Within RPA@r²SCAN, Mo5WSi2 in P-4m2 is found to have an energy of mixing from Mo3Si and W3Si in the Pm-3n structure of -4.150 meV/atom.